Simulation summary

amorphous HfO<sub>2</sub> with 6.7 OH/nm², reaction O-H* + MoCl5 → O-MoCl4* + HCl at a full inhibitor layer of acetylacetone (enol) (bound by Hacac + OH* → C5H7O2* + H2O; 3.3 per nm²), at a gas pressure of 10 Pa, in a 1.19 nm² simulation cell | transition-state theory on HSE06-D3(BJ)//r2SCAN+rVV10 (remark: not checked against measurements; an electron may have moved between the precursor and the surface; from a constrained structure, not a true saddle; its electronic state is in doubt; one patch of a glass that a learned potential made; the adsorbed precursor is ionized, so this holds only at about one per cell; with estimated vibrations) | Arrhenius activation energy E<sub>a</sub> with the adsorbed state as initial state, T = 400 °C 0.72 eV | log10 k<sub>fwd</sub> (k<sub>fwd</sub> in s⁻¹, adsorbed reactant) at 400 °C 5.1